LiPd (P-6m2)
functional: PBE
mean density of states in a window of roughly ±0.2 eV centred on EF: 0.321 states/eV per atom
⟨vF⟩: 7.414 10⁵ m/s
direction-averaged Drude plasma frequency: 5.966 eV
in-plane Drude plasma frequency: 6.908 eV
unscreened plasma frequency along c: 3.367 eV
ρ × λ (directional average): 12.00 10⁻¹⁶ Ω m²

A15 V₃Sn
functional: LDA
mean density of states in a window of roughly ±0.2 eV centred on EF: 1.471 states/eV per atom

AgSbTe2 (R-3m)
functional: rSCAN
remark: doubtful
mean density of states in a window of roughly ±0.2 eV centred on EF: 0.185 states/eV per atom

fluorite-type PtGa₂, +1.12% shear strain between [110] and [001]
functional: PBEsol
mean density of states in a window of roughly ±0.2 eV centred on EF: 0.383 states/eV per atom
⟨vF⟩: 10.51 10⁵ m/s
direction-averaged Drude plasma frequency: 8.271 eV
ρ × λ (directional average): 8.089 10⁻¹⁶ Ω m²
strain energy per atom: 0.226 meV/atom
σ_shear: 0.367 GPa

Pt2In3 (P-3m1)
functional: PBE
mean density of states in a window of roughly ±0.2 eV centred on EF: 0.229 states/eV per atom

MgSc2C2 (P-3m1)
functional: RPBE
mean density of states in a window of roughly ±0.2 eV centred on EF: 0.055 states/eV per atom

RuIr (P4/mmm, No. 123)
functional: PW91
mean density of states in a window of roughly ±0.2 eV centred on EF: 0.887 states/eV per atom
⟨vF⟩: 6.981 10⁵ m/s
direction-averaged Drude plasma frequency: 10.05 eV
in-plane Drude plasma frequency: 10.12 eV
unscreened plasma frequency along c: 9.933 eV
ρ × λ (directional average): 3.904 10⁻¹⁶ Ω m²

C15 TaV2 (Fd-3m)
functional: AM05
mean density of states in a window of roughly ±0.2 eV centred on EF: 1.300 states/eV per atom